First-principles data

PdSi [Pnma] (MnP-type structure, axes b < a < c, in tension along [100], other stresses relaxed) was studied in PBEsol (remark: past the first instability in r2SCAN), where its Cauchy stress at 15% tensile strain equals 12.1 GPa, its Cauchy stress at 17.5% tensile strain equals 13.6 GPa, its Cauchy stress at 20% tensile strain equals 14.6 GPa, its Cauchy stress at 21.4% tensile strain equals 14.8 GPa, its Cauchy stress at 22% tensile strain equals 14.8 GPa and its Cauchy stress at 22.5% tensile strain equals 14.7 GPa. Within PBEsol, V2AlC [P6_3/mmc, hexagonal] (MAX phase, uniaxial tension along [10-10], all other stress components relaxed) is found to have a Cauchy stress at 1% tensile strain of 3.14 GPa, a Cauchy stress at 2.5% tensile strain of 7.58 GPa, a Cauchy stress at 5% tensile strain of 14.2 GPa, a Cauchy stress at 7.5% tensile strain of 19.6 GPa, a Cauchy stress at 10% tensile strain of 24.0 GPa and a Cauchy stress at 12.5% tensile strain of 27.2 GPa. An ordered substitutional alloy with La occupying 1/16 of the Cu sites in Cu [Fm-3m, cubic] (Cu15La, no net charge, symmetry Im-3m, stretched along [110], other stresses zero) was studied in PBEsol, where its Cauchy stress at 1% tensile strain equals 0.70 GPa, its Cauchy stress at 2.5% tensile strain equals 1.39 GPa, its Cauchy stress at 3.8% tensile strain equals 1.70 GPa, its Cauchy stress at 4.4% tensile strain equals 1.74 GPa, its Cauchy stress at 5% tensile strain equals 1.81 GPa and its Cauchy stress at 5.3% tensile strain equals 1.77 GPa. Within r2SCAN, NbN [Fm-3m] (under a constant hydrostatic pressure of 4 GPa, in tension along [111], other stresses relaxed, stress and strain counted from the hydrostatic state) (remark: in r2SCAN the structure is unstable, or nearly so, even before it's strained) is found to have a Cauchy stress at 45% tensile strain of 103.9 GPa, a Cauchy stress at 47.5% tensile strain of 105.5 GPa, a Cauchy stress at 50% tensile strain of 106.3 GPa, a Cauchy stress at 52.5% tensile strain of 106.5 GPa, a Cauchy stress at 55% tensile strain of 106.4 GPa and a Cauchy stress at 57.5% tensile strain of 105.6 GPa. Within r2SCAN, an ordered substitutional alloy with Ge occupying 1/16 of the W sites in W [Im-3m, cubic] (uncharged W15Ge ordered cell, symmetry Pm-3m, pulled along [100] under uniaxial stress) is found to have a Cauchy stress at 15% tensile strain of 25.6 GPa, a Cauchy stress at 16.2% tensile strain of 25.3 GPa and a Cauchy stress at 17.5% tensile strain of 24.4 GPa. Within RPBE, an ordered substitutional alloy with Se occupying 1/16 of the Ru sites in Ru [P6_3/mmc, hexagonal] (neutral Ru15Se cell of symmetry Pm, in tension along [0001], other stresses relaxed) (remark: the cell distorts with no load, and only one orientation of that was followed) is found to have a Cauchy stress at 11.2% tensile strain of 25.0 GPa and a Cauchy stress at 12.5% tensile strain of 24.6 GPa. An ordered alloy with Rh on 1 of 16 Mo sites in Mo [Im-3m] (neutral Mo15Rh cell of symmetry Pm-3m, in tension along [100], other stresses relaxed) was studied in PBEsol, where its Cauchy stress at 12.5% tensile strain equals 23.1 GPa and its Cauchy stress at 15% tensile strain equals 20.6 GPa. Within RPBE, NbAl3 [I4/mmm, tetragonal] (D0₂₂, ideal tension in [100], relaxed transverse and shear stresses) is found to have a Cauchy stress at 1% tensile strain of 1.99 GPa, a Cauchy stress at 2.5% tensile strain of 4.90 GPa, a Cauchy stress at 5% tensile strain of 9.48 GPa, a Cauchy stress at 7.5% tensile strain of 13.6 GPa, a Cauchy stress at 10% tensile strain of 17.1 GPa and a Cauchy stress at 12.5% tensile strain of 19.7 GPa.